Simulation summary

- Si0.5Ge0.5(100)-(2×1) with one H on each dimer atom, then H replaced by Cl at 4.9 per nm², recoil ejection of GeCl from the surface, kick along the outward normal to the group GeCl as a whole, which has 2 Ge-Si and 1 Ge-Ge bonds to the surface and whose Ge lies 2.10 Å below the highest atom, 1.22 nm² cell at 0 K, one trajectory after a recoil of 7.221 eV: r2SCAN molecular dynamics potential energy gain after 185.59 fs 5.67 eV
- wurtzite GaN, boron interstitial defect (B_i), charge +1, no free-carrier scattering, 1e20 defects/cm³: HSE06 (partly with r2SCAN force constants) + T-matrix and Boltzmann transport (remark: the same calculation in r2SCAN missed its lab check on dopants that give free carriers; the defect's scattering is probably a little low) mode-averaged phonon-defect scattering rate at ν = 1 THz 0.089 ns⁻¹, mode-averaged phonon-defect scattering rate at ν = 1.5 THz 0.51 ns⁻¹, mode-averaged phonon-defect scattering rate at ν = 2 THz 2.0 ns⁻¹, mode-averaged phonon-defect scattering rate at ν = 3 THz 23 ns⁻¹, mode-averaged phonon-defect scattering rate at ν = 4 THz 130 ns⁻¹, mode-averaged phonon-defect scattering rate at ν = 6 THz 54 ns⁻¹
- α-SnO (P4/nmm), substitutional indium on the tin site next to substitutional yttrium on the tin site (InSn–YSn), charge 0, atom: In with 4 O at 2.33 to 2.36 Å, part of the defect: r2SCAN net Bader charge on In in the ground state 0.77 e
- Ti(N(CH3)2)2Cl2 adsorbed on Al-terminated Al3Ti(110) precovered with 2.9 CH3CH(CH2)CH3 per nm², 1.4 nm² cell: rev-vdW-DF2 (remark: the search may have missed a lower arrangement of the layer; a rough estimate, and no saddle; the path's top lies elsewhere) E_pen through the adlayer (relative to the gas phase) 0.27 eV
- (Na, Ta) co-substituted perovskite CaTiO3 (2 Na on Ca sites and 2 Ta on Ti sites per 8 formula units), one quasi-random cell, stress-free: HSE06 on r2SCAN+rVV10 geometries (remark: not checked against measurements; the perovskite cell's tilts and polarity may come from its cation order) formation energy relative to 0.75 perovskite CaTiO3 + 0.25 perovskite NaTaO3 31.3 meV per formula unit
- PH3 adsorbed on Rh(100): rev-vdW-DF2 ΔZPVE on adsorption 0.09 eV, net Bader charge of the adsorbate 0.25 e, ΔWF on adsorption, 1.16 nm² per adsorbate -0.56 eV, maximum harmonic vibrational wavenumber of the adsorbate 2336 cm-1
- gas-phase reaction MoO2(CH3O)Br + CH3OH → MoO2(CH3O)2 + HBr: ωB97M-V//ωB97X-D3(BJ) (remark: this method missed its lab check on transition metals' reaction enthalpies) ΔH_rxn at 298 K 18.5 kJ mol⁻¹, Gibbs free energy of the products relative to the reactants at 100 °C and 1 bar 26.5 kJ mol⁻¹, Gibbs free energy of the products relative to the reactants at 200 °C and 1 bar 29.2 kJ mol⁻¹, Gibbs free energy of the products relative to the reactants at 300 °C and 1 bar 31.8 kJ mol⁻¹, Gibbs free energy of the products relative to the reactants at 400 °C and 1 bar 34.4 kJ mol⁻¹
- diamond-cubic Ge (Fd-3m), Ga on Ge's site next to N on Ge's site, at the measured lattice, charge -1, spin 1/2, about C3v symmetry, nucleus: Ge with 4 Ge at 2.45 to 2.48 Å, 4.21 Å from the atom with the most spin, mean of 6 alike: r2SCAN on HSE06 geometries (remark: the cell is far too small for this state; sensitive to the k-mesh; rough, as it's sensitive to the k-mesh; the isotropic part lacks core polarization) a_iso(⁷³Ge) -20.1 MHz, ⁷³Ge axial hyperfine parameter b (defined by A∥ = a + 2b) -0.64 MHz
- amorphous In-Ga-O with In:Ga = 1:5, O atom (bonded to 3 Ga at 1.86 to 1.89 Å), defect-free, quenched sample 3: LAK on r2SCAN geometries (remark: such values missed their lab check; a learned potential made the glass) C_Q(¹⁷O) 5.11 MHz
- single Re atom adsorbed on Co(0001): transition-state theory on r2SCAN+rVV10 with RPBE's prefactor (remark: this method missed its lab check on barriers) per-path rate constant for hopping in the lowest-barrier direction at 25 °C 1e+10 s⁻¹, per-path rate constant for hopping in the lowest-barrier direction at 100 °C 3.2e+10 s⁻¹, per-path rate constant for hopping in the lowest-barrier direction at 250 °C 1.2e+11 s⁻¹
- amorphous In-Ga-Zn oxide (In:Ga:Zn = 1:1:4), O atom (bonded to 1 In, 1 Ga and 2 Zn; 3.22 Å from the defect) at an O vacancy holding one H (charge -1; as H on metal; the missing O was bonded to 1 In and 3 Zn; nearest metals Zn at 1.7 Å, Zn at 1.9 Å, Zn at 2.0 Å, In at 2.4 Å and Zn at 3.6 Å): HSE06 on r2SCAN geometries (remark: such values missed their lab check; a learned potential made the glass; it may ionize in a larger cell; metals trap two of the electrons, and in HSE06 such forms are almost never as stable as charge +1; includes a lasting rearrangement of the glass) C_Q(¹⁷O) 3.03 MHz
- reaction Ir(C2H4)2(acac)* → Ir(CH3C(O)CC(CH3)O)(C2H4)2* + H* on Ir(211) precovered with 7.7 O per nm², 1.82 nm² cell, acac: acetylacetonate: harmonic transition-state theory on RPBE//rev-vdW-DF2 (remark: may be too fast, as any rise to the separated fragments isn't counted) common logarithm of the reaction probability per surface collision from the gas phase at 300 °C, layer blocking not included -28.8
- pre-reactive complex for the protonolysis reaction Ru(NH2)2F3 + NH3 → Ru(NH2)3F2 + HF in the gas phase, doublet: r2SCAN-D4//ωB97X-D3(BJ) (remark: not checked against measurements) H(298 K) − ΣH(free reactants, 298 K) -63.9 kJ mol⁻¹
- α-cristobalite SiO2(101) surface with 4.9 single silanol groups per nm², band of the bend of OH bonded to B (mixed with the B-O stretch of OH bonded to B; one mode per cell) at the reacting site after the step B-O-H* + Hf(NMe2)4 → B-O-Hf(NMe2)3* + HNMe2 (earlier: BCl3 binds at O-H and loses Cl as HCl, then H2O replaces the grafted group's Cl with OH, releasing HCl (twice)), 1.6 nm² cell: r2SCAN+rVV10 (remark: such values missed their lab check in r2SCAN+rVV10; the product may have lower forms) harmonic frequency ω 1057 cm-1
- amorphous In-Zn-O with In:Zn = 1:3, Zn atom (bonded to 3 O; to 4 O without the defect; 2.35 Å from the defect) at an O vacancy (charge +2; the missing O was bonded to 1 In and 3 Zn; nearest metals Zn at 2.3 Å, Zn at 2.3 Å, Zn at 2.5 Å, In at 2.5 Å and Zn at 3.1 Å): LAK on r2SCAN geometries (remark: such values missed their lab check; a learned potential made the glass; includes a lasting rearrangement of the glass) nuclear quadrupole coupling constant C_Q of ⁶⁷Zn 50.9 MHz
- Ni(CH2CHCH2)(CH2CHCH)–H bond-breaking step Ni(CH2CHCH2)2* → Ni(CH2CHCH2)(CH2CHCH)* + H* on Si-terminated NiSi2(111) with 5.2 CH3 nm⁻² preadsorbed, 1.15 nm² cell: rev-vdW-DF2 length of the breaking C-H bond in the transition state 1.56 Å, magnitude of the imaginary frequency at the transition state in the rigid-slab approximation 703 cm-1, net Bader charge of the adsorbate at the transition state -1.77 e, E_ZPE(TS) − E_ZPE(IS) -0.21 eV
- bare (0001)-oriented ruthenium surface, ordered monolayer of the alkyne C12H5F17 (R-C≡CH → RCC* + ½ H2, R = 1H,1H,2H,2H-perfluorodecyl): r2SCAN+rVV10 on rev-vdW-DF2 geometries (remark: this kind of calculation missed its lab check) packing density with the lowest energy per molecule among 2.27, 2.65 and 3.17 2.65 molecules/nm²
- amorphous In-Ga-Zn oxide (In:Ga:Zn = 3:2:1), O atom (bonded to 2 In and 2 Zn at 1.98 to 2.35 Å), defect-free, quenched sample 3: r2SCAN with semicore states (remark: such values missed their lab check; a learned potential made the glass) C_Q(¹⁷O) -2.58 MHz
- sphalerite ZnSe, substitutional indium on the zinc site next to a zinc monovacancy (InZn–VZn), charge -1, atom: Se with 2 Zn at 2.42 Å and 1 In at 2.53 Å, 2.2 Å from the defect: HSE06 ΔSCF on r2SCAN geometries (remark: such values missed their lab check, which had only other elements) change in selenium 3d binding energy from its perfect-crystal value -0.58 eV
- O interstitial in an amorphous Ga-Zn mixed oxide (Ga:Zn = 5:1 by moles of metal), mean over sites: HSE06 (remark: a learned potential made the glass; not checked against measurements, and a related check on crystals missed) trap level E_t − E_v (-2/0) 1.72 eV
- amorphous Ga-Zn-O with Ga:Zn = 1:1, Ga atom (bonded to 4 O at 1.83 to 1.88 Å) (the higher in coupling of 2 such), defect-free, quenched sample 3: r2SCAN with semicore states (remark: such values missed their lab check; a learned potential made the glass) ⁷¹Ga quadrupole coupling constant (C_Q) 13.7 MHz
- 1T-HfS2 (P-3m1), substitutional vanadium on the hafnium site: HSE06 (remark: this method missed its lab check on levels) zero-phonon energy for electron capture at a centre of charge 0 1.47 eV, Franck–Condon shift for electron capture at charge 0 0.47 eV, mean phonon energy ħω for electron capture at q = 0 37 meV, Huang–Rhys factor S (lower bound, electron capture, q = 0) 12.9, classical energy barrier to non-radiative electron capture by the defect in charge state 0 0.53 eV, luminescence peak if a centre of charge 0 captures an electron radiatively 1.00 eV
- Si/Ti-terminated C54-TiSi2(131) (axes a < b < c) with adsorbed cyclo[CH(SiI)CHCHCHCH]: rev-vdW-DF2 intra-adsorbate Si–C bond length 1.94 Å, max. C-C bond length (adsorbate) 1.57 Å
- a-InGaZnO (In:Ga:Zn = 1:3:6), O atom (bonded to 2 In and 2 Zn; 3.19 Å from the defect) at an O vacancy with one H 2.4 Å away (charge -1; as H on metal; the missing O was bonded to 2 In, 1 Ga and 1 Zn; the metals nearest to the vacant site are In at 1.7 Å, Ga at 1.9 Å, Zn at 2.3 Å, In at 2.6 Å and Zn at 3.4 Å): LAK on r2SCAN geometries (remark: such values missed their lab check; a learned potential made the glass; it may ionize in a larger cell; metals trap two of the electrons, and in HSE06 such forms are almost never as stable as charge +1) C_Q(¹⁷O) -1.21 MHz